First-principles data

Calculations on gaseous SiCl3(NEtMe) (name: trichloro(ethylmethylamino)silane) with G0W0@ωB97X-D3(BJ)//ωB97X-D3(BJ) yield a binding energy of occupied level 1 (counted from the highest, with levels of like energy grouped) of 9.4 eV, a binding energy of occupied level 2 (counted from the highest, with levels of like energy grouped) of 11.6 eV, a binding energy of occupied level 3 (counted from the highest, with levels of like energy grouped) of 12.0 eV, a binding energy of occupied level 4 (counted from the highest, with levels of like energy grouped) of 12.3 eV, a binding energy of occupied level 5 (counted from the highest, with levels of like energy grouped) of 12.7 eV and a binding energy of occupied level 6 (counted from the highest, with levels of like energy grouped) of 12.8 eV.
Calculations on gaseous Zr(NMe2)3(OSiH3) (name: tris(dimethylamido)(siloxo)zirconium) with G0W0@ωB97X-D3(BJ)//ωB97X-D3(BJ) (remark: not checked against measurements) yield a binding energy of occupied level 1 (counted from the highest, with levels of like energy grouped) of 8.3 eV, a binding energy of occupied level 2 (counted from the highest, with levels of like energy grouped) of 10.7 eV, a binding energy of occupied level 3 (counted from the highest, with levels of like energy grouped) of 10.8 eV, a binding energy of occupied level 4 (counted from the highest, with levels of like energy grouped) of 11.3 eV, a binding energy of occupied level 5 (counted from the highest, with levels of like energy grouped) of 12.9 eV and a binding energy of occupied level 6 (counted from the highest, with levels of like energy grouped) of 13.1 eV.